Calculated properties

A Zn atom (bonded to 4 O at 1.88 to 2.19 Å) in melt-quenched amorphous InGaZnO$_{4}$ (quench rate 270 K/ps) (defect-free, quenched sample 3) was studied in HSE06 on r2SCAN geometries (remark: such values missed their lab check; a learned potential made the glass), where its quadrupole coupling C_Q of ⁶⁷Zn equals -23.9 MHz. A Zn atom (bonded to 4 O; 2.98 Å from the defect) at an O vacancy holding one H (charge -1; as H on metal; the missing O was bonded to 2 In and 1 Zn; nearest metals In at 1.6 Å, In at 2.1 Å, In at 2.2 Å, Zn at 2.6 Å and Zn at 3.1 Å) in amorphous In-Ga-Zn oxide (In:Ga:Zn = 3:1:1) was studied in LAK on r2SCAN geometries (remark: such values missed their lab check; a learned potential made the glass; it may ionize in a larger cell; metals trap two of the electrons, and in HSE06 such forms are almost never as stable as charge +1), where its quadrupole coupling C_Q of ⁶⁷Zn equals 21.4 MHz. A Zn atom (bonded to 4 O; 3.75 Å from the defect) at an O vacancy holding one H (charge -1; as H on metal; the missing O was bonded to 1 In, 1 Ga and 1 Zn; nearest metals Ga at 1.7 Å, In at 2.1 Å, Zn at 2.5 Å, Ga at 2.9 Å and Ga at 3.1 Å) in amorphous mixed oxide of indium, gallium and zinc in the atomic proportions 1:2:1 was studied in LAK on r2SCAN geometries (remark: such values missed their lab check; a learned potential made the glass; it may ionize in a larger cell; metals trap two of the electrons, and in HSE06 such forms are almost never as stable as charge +1), where its quadrupole coupling C_Q of ⁶⁷Zn equals 24.8 MHz. A Zn atom (neighbours O at 1.90, 1.93, 1.98 and 2.00 Å; nearest metal In at 2.74 Å; 3.99 Å from the defect) at interstitial H (charge +1; as a hydroxyl; nearest metals In at 2.6 Å, In at 2.6 Å, In at 2.7 Å, Ga at 2.8 Å and Ga at 2.9 Å) in amorphous mixed oxide of indium, gallium and zinc in the atomic proportions 3:1:2 was studied in LAK on r2SCAN geometries (remark: such values missed their lab check; a learned potential made the glass), where its quadrupole coupling C_Q of ⁶⁷Zn equals -20.1 MHz and its field-gradient asymmetry η equals 0.31. A Zn atom (bonded to 4 O; 3.42 Å from the defect) at interstitial H (charge -1; as a hydroxyl; nearest metals Zn at 2.3 Å, Zn at 2.4 Å, Zn at 2.5 Å, Zn at 2.7 Å and Zn at 2.9 Å) in amorphous InZnO_x (In/Zn = 1/3) was studied in HSE06 on r2SCAN geometries (remark: such values missed their lab check; a learned potential made the glass; it may ionize in a larger cell; metals trap two of the electrons, and in HSE06 such forms are almost never as stable as charge +1; includes a lasting rearrangement of the glass), where its quadrupole coupling C_Q of ⁶⁷Zn equals 35.6 MHz. Within r2SCAN, a Zn atom (bonded to 4 O at 1.88 to 2.02 Å) in amorphous In-Zn oxide (In:Zn = 1:1) (defect-free, quenched sample 3) (remark: such values missed their lab check; a learned potential made the glass; the sign means little, as η is near 1) is found to have a quadrupole coupling C_Q of ⁶⁷Zn of 15.9 MHz and a field-gradient asymmetry η of 0.99. Within r2SCAN with semicore states, a Zn atom (bonded to 5 O at 1.92 to 2.27 Å) in amorphous mixed oxide of indium, gallium and zinc in the atomic proportions 1:1:4 (defect-free, quenched sample 3) (remark: such values missed their lab check; a learned potential made the glass) is found to have a quadrupole coupling C_Q of ⁶⁷Zn of -16.3 MHz. Within r2SCAN, a Zn atom (bonded to 4 O at 1.95 to 2.12 Å) in amorphous mixed oxide of indium, gallium and zinc in the atomic proportions 3:2:1 (defect-free, quenched sample 1) (remark: such values missed their lab check; a learned potential made the glass) is found to have a quadrupole coupling C_Q of ⁶⁷Zn of 19.5 MHz and a field-gradient asymmetry η of 0.47. Within HSE06 on r2SCAN geometries, a Zn atom (bonded to 4 O; 3.96 Å from the defect) at interstitial H (charge +1; as a hydroxyl; nearest metals Zn at 2.4 Å, Zn at 2.6 Å, Zn at 2.6 Å, In at 2.7 Å and Zn at 2.8 Å) in amorphous InZnO_x (In/Zn = 1/2) (remark: such values missed their lab check; a learned potential made the glass; the sign means little, as η is near 1) is found to have a quadrupole coupling C_Q of ⁶⁷Zn of 21.9 MHz. A Zn atom (bonded to 4 O at 1.88 to 2.07 Å) in amorphous mixed oxide of indium, gallium and zinc in the atomic proportions 1:3:2 (defect-free, quenched sample 1) was studied in r2SCAN with semicore states (remark: such values missed their lab check; a learned potential made the glass), where its quadrupole coupling C_Q of ⁶⁷Zn equals -22.3 MHz. Within LAK on r2SCAN geometries, a Zn atom (bonded to 4 O at 1.93 to 2.21 Å) in amorphous mixed oxide of indium, gallium and zinc in the atomic proportions 1:3:6 (defect-free, quenched sample 3) (remark: such values missed their lab check; a learned potential made the glass) is found to have a quadrupole coupling C_Q of ⁶⁷Zn of 34.6 MHz. A Zn atom (bonded to 4 O; 2.50 Å from the defect) at interstitial H (charge +1; as a hydroxyl; nearest metals Ga at 2.4 Å, Zn at 2.5 Å, Zn at 2.5 Å, Zn at 2.6 Å and Zn at 2.8 Å) in amorphous GaZnO_x (Ga/Zn = 1/2) was studied in HSE06 on r2SCAN geometries (remark: such values missed their lab check; a learned potential made the glass; includes a lasting rearrangement of the glass), where its quadrupole coupling C_Q of ⁶⁷Zn equals -5.2 MHz.